DFT results

crystal; symmetry; system; method; remark; total energy with respect to the C2/m structure (form 1) [meV atom⁻¹]
CrAsS4; C2/m; initialized in the C2 phase; r2SCAN meta-GGA; doubtful: it includes the strain energy of another functional's geometry; -0.070